Computed values

formula, symmetry, case, method, remark, result
"HfO2, polar orthorhombic Pca21 structure, O sublattice 1.56% vacant with no charge compensation", -, "(001) film, biaxial misfit strain -2%, Hf32O63 computational cell, one domain, axis 1 longest, P defined relative to fluorite and pointing along axis 3", r2SCAN meta-GGA, not checked against measurements, 33 component of the piezoelectric stress tensor e -0.79 C/m²; 31 component of the piezoelectric stress tensor e -1.00 C/m²; 32 component of the piezoelectric stress tensor e -1.43 C/m²; 15 component of the piezoelectric stress tensor e -0.06 C/m²; 24 component of the piezoelectric stress tensor e 0.78 C/m²
aqueous cleavage of the Si-B bond of Si(OH)3-BH3⁻ (a cluster model of boron-doped silicon) by HF, -, "reactants plus 3 explicit H2O, etchant conc. 1 M, direct non-adduct route", ωB97M-V/SMD//B3LYP-D4, this method missed its lab check, "ΔG_RC relative to isolated reactants (T = 25 °C) 15.5 kJ/mol; free energy of activation for step 1 (hydrogen transfer) relative to the separate reactants at 25 °C 78.3 kJ/mol; relative Gibbs energy of the intermediate (bond unbroken, 25 °C, separated reactants = 0) 15.0 kJ/mol; Gibbs energy of the second transition state relative to the separated reactants (Si-F forms and Si-B breaks, 25 °C) 37.8 kJ/mol; relative Gibbs energy of the post-reaction complex (25 °C, separated reactants as zero) -106.9 kJ/mol"
splitting of adsorbed Al(CH3CH(CH2)CH3)F2 into surface-bound Al(CH3CH(CH2)CH3)F and one fluorine adatom on the Al/Ni-terminated (110) face of NiAl, -, -, RPBE//rev-vdW-DF2, no saddle was found on the path; the top lies below the separated reactants or products, "barrier along the proposed path, relative to the adsorbed reactant 0.58 eV; top of the proposed energy profile, with the gas-phase reactant as the zero of energy -0.30 eV"
α-cristobalite SiO2(101) with 4.9 single silanols per nm², -, "reaction O-Hf(NEtMe)3* + AcOH → O-Hf(NEtMe)2(OAc)* + HNEtMe (co-reactant's ligand exchange; following O-H* + Hf(NEtMe)4 → O-Hf(NEtMe)3* + HNEtMe; the grafted Hf is bonded to one O and one OH of the surface), 1.63 nm² cell", r2SCAN+rVV10, not checked against measurements; includes a rearrangement after desorption; other bonds change too, energy needed to release the adsorbed product into the gas phase -0.25 eV
adsorbed SiIOC(CH3)(CHC(CH3)(O)) on CoSi(100) with Co/Si termination, -, -, rev-vdW-DF2, "this method missed its lab check; close to its periodic image, so may depend on the cell's size", "formation energy with respect to gaseous CH4, H2O, SiH4, HI and H2 1.28 eV"
amorphous In2O3, -, "O atom (bonded to 4 In; 2.66 Å from the defect) at an O vacancy (charge 0; the missing O was bonded to 4 In; nearest metals In at 1.6 Å, In at 2.1 Å, In at 2.1 Å and In at 2.7 Å)", LAK on r2SCAN geometries, such values missed their lab check; a learned potential made the glass; it may ionize in a larger cell, ¹⁷O quadrupole coupling C_Q (eQV_zz/h) 1.58 MHz
bond scission in SiH3I* yielding SiH2I* + H* on Si-terminated TiSi(210) (axes chosen so that b < c < a), -, -, optB88-vdW//rev-vdW-DF2, the same calculation in rev-vdW-DF2 missed its lab check; it probably has a faster way to split, activation barrier relative to the adsorbed reactant 0.19 eV; E_TS − E(gas-phase reactant) -1.49 eV
F-bearing a-Al2O3 in a rearranged geometry after 1:2 exchange of O for F at 2.7 O sites/nm², -, cell area 1.11 nm², r2SCAN+rVV10, from a provisional projection; one patch of a glass that a learned potential made, pre-modification mean ICOHP of intact back-bonds to F and O at surface Al sites that receive 1 added F -5.34 eV; bond-averaged ICOHP after surface treatment for the surviving backbonds to F and O of a surface Al atom with 1 newly attached F -5.24 eV
the aqueous cleavage of the Si-O bond of Si(CH3)2(OH)-OH (a cluster model of a low-k organosilicate) by HF with H3O⁺, -, "3 further explicit waters, etchant at 1 mol/L, its parts already together, direct path with no adduct", PBE0-D3(BJ)/SMD//B3LYP-D4, this method missed its lab check, "ΔG_RC relative to isolated reactants (T = 25 °C) 7.6 kJ/mol; ΔG(25 °C) for separated reactants → TS (Si–O cleavage with Si–F formation and 3 H transfers) 60.3 kJ/mol; relative Gibbs energy of the post-reaction complex (25 °C, separated reactants as zero) -15.3 kJ/mol"
reaction BC* → B* + C* on Si-terminated tetragonal MoSi2(112), -, -, harmonic transition-state theory on optB88-vdW//rev-vdW-DF2, the same calculation in rev-vdW-DF2 missed its lab check on barriers; the saddle has no imaginary mode on a rigid slab; the surface itself rearranges, "200 °C forward rate constant, log10(k/s⁻¹) -5.7; 300 °C forward rate constant, log10(k/s⁻¹) -2.4; 400 °C forward rate constant, log10(k/s⁻¹) -0.1"
O + Se system (two neutral atoms in free space), -, "lowest state found, E(AB) − E(A) − E(B)", scalar-relativistic CCSD(T), not checked against measurements, potential energy of interaction with the atoms 0.45 Å apart 763.9 eV; potential energy of interaction with the atoms 0.5 Å apart 560.8 eV; potential energy of interaction with the atoms 0.6 Å apart 321.7 eV; potential energy of interaction with the atoms 0.7 Å apart 194.4 eV; potential energy of interaction with the atoms 0.8 Å apart 114.8 eV; potential energy of interaction with the atoms 0.9 Å apart 64.81 eV
"phenol adsorbed on hydroxylated anatase TiO2(001), with 4.7 terminal OH per nm²", -, "intact molecule, surface coverage 0.78 nm^-2", HSE06-D3//r2SCAN+rVV10, not checked against measurements; the real surface's reconstruction is left out, E_ads (negative for stable adsorption) -1.09 eV
carbon, "Fd-3m, #227", "substitutional Si dopant (SiC), charge state q = 0", r2SCAN + T-matrix and Boltzmann transport, this method missed its lab check, number density of defects degrading the 300 K lattice thermal conductivity by 10% 2.6e+18 cm⁻³; number density of defects degrading the 300 K lattice thermal conductivity by 50% 4.9e+19 cm⁻³
cadmium sulfide, "P63mc, #186", "iron on a cadmium site at an I2-type (0001) stacking fault, net charge +1 e", PBEsol on r2SCAN geometries, not checked against measurements, "dopant segregation energy at the site closest to the fault plane, taken from the side of the polar fault with the lower dopant energy, negative values meaning segregation is favored 0.040 eV; dopant segregation energy at the most favorable site near the fault, taken from the side of the polar fault with the lower dopant energy, negative values meaning segregation is favored 0.013 eV"
(0001) surface of β-Si3N4 bearing 6.0 NH2 and 6.0 NH per square nanometer, -, "band of the twist of NH2 bonded to Hf and Si (one mode per cell) at the reacting site after the step N-H* + Hf(NEtMe)4 → N-Hf(NEtMe)3* + HNEtMe, simulation cell of 1.5 nm²", rev-vdW-DF2, not checked against measurements; the product may have lower forms, IR intensity per cell with the field normal to the surface 0.8 km/mol
amorphous Ga-Zn oxide (Ga:Zn = 1:5), -, "O atom (bonded to 2 Ga and 1 Zn at 1.78 to 2.00 Å), defect-free, quenched sample 1", LAK on r2SCAN geometries, such values missed their lab check; a learned potential made the glass, ¹⁷O quadrupole coupling C_Q (eQV_zz/h) 4.70 MHz
gas-phase dissociation MeNH2 → CH2NH2 + H, -, parent molecule: methylamine, CCSD(T)//ωB97X-D3(BJ), not checked against measurements, 0 K bond dissociation energy 3.94 eV
Σ = 33 (441) symmetric tilt boundary about the [1-10] axis in fcc Ag, -, -, RPBE, the same calculation in r2SCAN missed its lab check; a lower structure may exist; may depend on the cell's size, GBE (grain boundary energy) 0.377 J m⁻²
gas-phase dissociative electron attachment e⁻ + SiMe(NCO) → Si(NCO)⁻ + CH3, -, -, CCSD(T)//ωB97X-D3(BJ), not checked against measurements, minimum energy thermochemically required for the reaction at 0 K 1.82 eV
fragmentation of adsorbed CH2C(CH2)N into CH2CN and CH2 adspecies on Si-terminated NiSi2(111), -, -, RPBE//rev-vdW-DF2, not checked against measurements, ΔE_r (each adsorbed species calculated separately) 1.10 eV
indium arsenide, -, "substitutional Sb impurity at the As site (SbAs), charge state q = 0", HSE06 hybrid DFT, -, d(Sb–In) for the 4 closest In atoms 2.77 angstrom; longitudinal force constant Φ_L(Sb–In) for the 4 In atoms nearest to Sb 5.7 eV/Å²
the gas-phase dissociative ionization e⁻ + BH(NH2) → BH⁺ + NH2 + 2 e⁻, -, -, B2GP-PLYP-D3(BJ)//ωB97X-D3(BJ), not checked against measurements, minimum energy thermochemically required for the reaction at 0 K 14.64 eV
the aqueous cleavage of the Si-C bond of Si(OH)3-CH2SiH3 (a cluster model of SiC or SiCO) by acid hydrolysis with H3O⁺, -, "2 further explicit waters, etchant at 1 mol/L, dissociative path", LC-ωPBE-D3(BJ)/SMD//B3LYP-D4, "this method missed its lab check; no saddle was found, so a constrained structure stands in for it; probably too high, as the hydronium must stay beside the bond", "Gibbs energy of the second transition state relative to the separated reactants (Si-C breaks, 25 °C) 144.8 kJ/mol"
Ruddlesden-Popper Sr2TiO4, -, "(001) film at +2% biaxial strain, space group Fmm2", DFT (PBEsol), not checked against measurements, "frequency of the lowest optical mode at Γ in the 28-atom cell without LO-TO splitting 27 cm-1; max. optical phonon freq. at Γ (28-atom cell, no NAC) 762 cm-1"